Computed values

formula & space group & system & experimental value & method & remark & result \\
\hline
rhombohedral ScZn3AlO6 & #160 & - & - & DFT-PBEsol & doubtful & lattice thermal conductivity κL along c at 300 K 8.723 W/(m·K) \\
In6AsSb5 & P3m1 & - & - & DFT-PBEsol & doubtful & lattice thermal conductivity κL along c at 300 K 7.738 W/(m·K) \\
GeSi2 & I41/amd & at 1.5 GPa & - & DFT-PBEsol & doubtful: two programs disagree under PBEsol & lattice thermal conductivity κL along c at 300 K 45.72 W/(m·K) \\
hexagonal gallium phosphide & - & - & GaP (F-43m): thermal conductivity = 80 W/(m K) & DFT-r2SCAN & doubtful: two programs disagree under PBEsol & lattice thermal conductivity κL along c at 300 K 112.7 W/(m·K) \\
rhombohedral Mg2Zn3SSe4 & #160 & - & - & DFT-PBEsol & doubtful & lattice thermal conductivity κL along c at 300 K 7.033 W/(m·K) \\
rhombohedral Sc6InGaN8 & #160 & - & - & DFT-r2SCAN & doubtful & lattice thermal conductivity κL along c at 300 K 5.964 W/(m·K) \\
trigonal HgZn7Se8 & #156 & - & - & DFT-r2SCAN & doubtful & lattice thermal conductivity κL along c at 300 K 0.906 W/(m·K) \\
SnSi9 & R3m & - & - & DFT-r2SCAN & doubtful & lattice thermal conductivity κL along c at 300 K 19.96 W/(m·K) \\
hexagonal silicon carbide & #187 & - & SiC (4H, P63mc): thermal conductivity = 345 W/(m K) (single crystal, along c, 300 K, semi-insulating) & rev-vdW-DF2 & doubtful: two programs disagree under rev-vdW-DF2 & lattice thermal conductivity κL along c at 300 K 4.815 W/(m·K) \\
rhombohedral Zn5Se2Te3 & #160 & - & - & DFT-PBEsol & doubtful & lattice thermal conductivity κL along c at 300 K 7.791 W/(m·K); relative permittivity εr (electronic contribution, averaged over directions) 8.689; long-wavelength index of refraction (isotropic average) 2.948 \\
rhombohedral InAl4P2As3 & #160 & - & - & DFT-PBEsol & doubtful & lattice thermal conductivity κL along c at 300 K 8.192 W/(m·K) \\
rhombohedral Hg2Zn3S3Se2 & #160 & - & - & DFT-r2SCAN & doubtful & lattice thermal conductivity κL along c at 300 K 0.353 W/(m·K) \\